isolated Na adatom on Ag(111) by RPBE (remark: the same calculation in r2SCAN+rVV10 missed its lab check on barriers) → activation energy for adatom hopping along the easiest direction 0.011 eV
rearranged form of amorphous SiO2 with F, one impact of a neutral 25 eV Ar atom, incident along the normal, aimed at a point 0.1 Å from the highest Si atom, on a line that passes 0.89 Å from F 0.8 Å above the top and 0.10 Å from Si 0.4 Å below the top, slab at 0 K, depths below the host's highest atom, negative above it by r²SCAN molecular dynamics (remark: one trajectory, not a mean; a learned potential made the glass) → projectile KE after 1.2 fs 25.01 eV, projectile KE after 7.1 fs 24.89 eV, projectile KE after 13.1 fs 23.40 eV, projectile KE after 19.5 fs 15.96 eV, projectile KE after 21 fs 13.92 eV, projectile KE after 28.3 fs 8.32 eV
initially clean buckled-dimer Si(100)-p(2×2) with 13.5 F atoms added per nm², one impact of a neutral 25 eV Ne atom, normal incidence, impact parameter 0.72 Å to F (1.0 Å above the top) and 1.81 Å to Si (0.2 Å below the top), slab at 0 K by r²SCAN molecular dynamics (remark: one trajectory, not a mean) → kinetic energy of the remaining atoms at the end of the simulation (491 fs) 7.99 eV, ΔE_pot(t_end = 491 fs) 5.93 eV, energy dissipated by the damping representing the surrounding solid by the end of the 491 fs run 8.85 eV
bare GaN(10-10), band of the Mo-O stretch of O bonded to Mo (one mode per cell) at the reacting site after the step MoO2Cl2 → MoO2Cl* + Cl*, 1.0 nm² cell by PBEsol (remark: the product may have lower forms) → harmonic vibrational frequency 1019 cm-1